Computed values

PBE0-D3(BJ)//ωB97X-D3(BJ) gives the gas-phase electron-impact dissociative ionization (SiF3)2O + e⁻ → SiF3OSiF2⁺ (rearranged) + F + 2e⁻ (parent molecule: hexafluorodisiloxane) (remark: not checked against measurements) a minimum energy thermochemically required for the reaction at 0 K of 15.18 eV.

ωB97M-V//ωB97X-D3(BJ) gives the gas-phase dissociative ionization e⁻ + BH(NMe3) → BH⁺ + NMe3 + 2 e⁻ (remark: not checked against measurements; a ground state's spin is unsure) a minimum energy thermochemically required for the reaction at 0 K of 10.80 eV.

CCSD(T)//ωB97X-D3(BJ) predicts that the gas-phase dissociative electron attachment e⁻ + SbH2(SiMe3) → SbH(SiMe3) + H⁻ (remark: not checked against measurements) has a minimum energy thermochemically required for the reaction at 0 K of 2.05 eV.

r²SCAN-D4//ωB97X-D3(BJ) predicts that the gas-phase dissociative ionization e⁻ + WSCl → WCl + S⁺ + 2 e⁻ (remark: not checked against measurements) has a minimum energy thermochemically required for the reaction at 0 K of 16.03 eV.

ωB97M-V//ωB97X-D3(BJ) gives the gas-phase dissociative ionization e⁻ + ZnCl(Me-amd) → Zn(Me-amd) + Cl⁺ + 2 e⁻ (Me-amd: N,N'-dimethylacetamidinato) (remark: not checked against measurements) a minimum energy thermochemically required for the reaction at 0 K of 17.68 eV.

PBE0-D3(BJ)//ωB97X-D3(BJ) predicts that the gas-phase dissociative ionization e⁻ + SnMe(NH2)2 → SnMe(NH2) + NH2⁺ + 2 e⁻ (remark: not checked against measurements) has a minimum energy thermochemically required for the reaction at 0 K of 12.72 eV.

ωB97M-V//ωB97X-D3(BJ) gives the gas-phase dissociative electron attachment e⁻ + PH2(SH) → PH2 + SH⁻ (remark: not checked against measurements) a minimum energy thermochemically required for the reaction at 0 K of 0.58 eV.

r²SCAN-D4//ωB97X-D3(BJ) gives the gas-phase dissociative electron attachment e⁻ + B(CH2Ph)Cl2 → B(CH2Ph)Cl⁻ + Cl (remark: not checked against measurements) a minimum energy thermochemically required for the reaction at 0 K of 4.45 eV.

CCSD(T)//ωB97X-D3(BJ) predicts that dissociative electron attachment to gas-phase GeH2(NH2)2 forming NH2⁻ and GeH2(NH2) (remark: not checked against measurements) has a minimum energy thermochemically required for the reaction at 0 K of 2.92 eV.

r²SCAN-D4//ωB97X-D3(BJ) predicts that dissociative attachment (e + AgCl → Ag⁻ + Cl, gas phase) (remark: not checked against measurements) has a minimum energy thermochemically required for the reaction at 0 K of 1.97 eV.

r²SCAN-D4//ωB97X-D3(BJ) predicts that the gas-phase dissociative ionization e⁻ + ZrCpBr → ZrBr⁺ + Cp + 2 e⁻ (remark: not checked against measurements) has a minimum energy thermochemically required for the reaction at 0 K of 11.38 eV.

PBE0-D3(BJ)//ωB97X-D3(BJ) gives Zn(SH)⁺ formation from gas-phase ZnH(SH) (e⁻ + ZnH(SH) → Zn(SH)⁺ + H + 2e⁻) (remark: not checked against measurements) a minimum energy thermochemically required for the reaction at 0 K of 11.38 eV.

B2GP-PLYP-D3(BJ)//ωB97X-D3(BJ) predicts that the gas-phase dissociative electron attachment e⁻ + AsHMe → AsH + CH3⁻ (remark: not checked against measurements) has a minimum energy thermochemically required for the reaction at 0 K of 2.48 eV.

ωB97M-V//ωB97X-D3(BJ) predicts that the gas-phase dissociative electron attachment e⁻ + Ru(EtCp)Et → RuEt⁻ + EtCp (remark: not checked against measurements; spin-contaminated) has a minimum energy thermochemically required for the reaction at 0 K of 3.57 eV.

PBE0-D3(BJ)//ωB97X-D3(BJ) gives the gas-phase dissociative ionization e⁻ + Rh(acac)2 → Rh(acac) + acac⁺ (rearranged) + 2 e⁻ (acac: acetylacetonato) (remark: not checked against measurements; a ground state's spin is unsure) a minimum energy thermochemically required for the reaction at 0 K of 12.40 eV.

PBE0-D3(BJ)//ωB97X-D3(BJ) predicts that the gas-phase dissociative electron attachment e⁻ + ZnMe(O2CH) → Zn(O2CH)⁻ (rearranged) + CH3 (remark: not checked against measurements) has a minimum energy thermochemically required for the reaction at 0 K of 1.13 eV.

ωB97M-V//ωB97X-D3(BJ) gives the gas-phase dissociative electron attachment e⁻ + ReO3(OMe) → ReO3⁻ + OCH3 (remark: not checked against measurements) a minimum energy thermochemically required for the reaction at 0 K of 0.45 eV.

PBE0-D3(BJ)//ωB97X-D3(BJ) gives the gas-phase electron-impact dissociative ionization Ru(CO)(NH3) + e⁻ → NH3⁺ + Ru(CO) + 2e⁻ (remark: not checked against measurements) a minimum energy thermochemically required for the reaction at 0 K of 11.24 eV.

ωB97M-V//ωB97X-D3(BJ) gives the gas-phase electron-impact dissociative ionization Al(OSiH3) + e⁻ → Al⁺ + SiH3O + 2e⁻ (remark: not checked against measurements) a minimum energy thermochemically required for the reaction at 0 K of 11.62 eV.

ωB97M-V//ωB97X-D3(BJ) gives the gas-phase ion-pair formation e⁻ + SiF2(OiPr) → SiF2⁻ + OiPr⁺ (rearranged) + e⁻ (remark: not checked against measurements) a minimum energy thermochemically required for the reaction at 0 K of 8.07 eV.

r²SCAN-D4//ωB97X-D3(BJ) gives the dissociative attachment of a free electron to WFCl5 (gas phase, products WCl5⁻ and F) (remark: not checked against measurements) a minimum energy thermochemically required for the reaction at 0 K of 1.03 eV.

PBE0-D3(BJ)//ωB97X-D3(BJ) gives the electron-impact fragmentation of InH3(NH3) gas into the anion InH3⁻ and the cation NH3⁺ (remark: not checked against measurements) a minimum energy thermochemically required for the reaction at 0 K of 10.15 eV.

PBE0-D3(BJ)//ωB97X-D3(BJ) gives the gas-phase dissociative ionization e⁻ + TeMe(CF3) → TeMe⁺ + CF3 + 2 e⁻ (remark: not checked against measurements) a minimum energy thermochemically required for the reaction at 0 K of 10.47 eV.

ωB97M-V//ωB97X-D3(BJ) predicts that the gas-phase ion-pair formation e⁻ + WF6(NHMe2) → WF6⁻ + HNMe2⁺ + e⁻ (remark: not checked against measurements) has a minimum energy thermochemically required for the reaction at 0 K of 5.67 eV.